First-principles data

At the r²SCAN level, Si2Ge3C [Cm] shows a mean distance from the Si site to its first shell of neighbours of 2.010 Å.
According to GGA-PBEsol, Si4S7O [P1] (remark: doubtful: the result may have an error that comes from the set-up or the analysis) has a mean distance from the Si site to its first shell of neighbours of 2.041 Å.